First-principles data

compound  space group  method  remark  computed electronic band gap [eV]
NaHfCl14  P1  r²SCAN+rVV10  -  0.53
C10H8F6N8O  Cc  r²SCAN+rVV10  -  3.14
Zr5Zn4Al  P4/mmm  r2SCAN  -  0.00
TbScS3  Pnma  HSE06  4f levels left out  2.75
Y3RhSn3Ge2  P-62m  r2SCAN  -  0.00
Cu3Rh3Se8  R-3m  HSE06  -  0.00
NaCoNp2S4  Cmcm  HSE06  -  0.87
Hf2ON2  P21/c  HSE06  -  3.31
GeTe2F12  Pnnm  HSE06  -  6.66
Sr(BF4)Br  Pmn21  HSE06  -  6.14
Li2NpSbTe4  P2/m  HSE06  -  1.16
Nb2Co2InBi  I-42d  HSE06  -  1.06